DFT results

With r2SCAN+rVV10, we obtain for a surface O atom (bonded to 2 Al, and to C of the adsorbate; 0.4 Å above the adsorbate-free surface's top heavy atom) beside intact adsorbed dicobalt hexacarbonyl tert-butylacetylene on clean α-Al2O3(0001) (coverage 0.73 per nm²) (remark: a bond of the surface opens) a shortest bond length O-Al of 1.85 Å, a longest bond length O-Al of 2.08 Å and a bond length O-C (to the adsorbate) of 1.36 Å.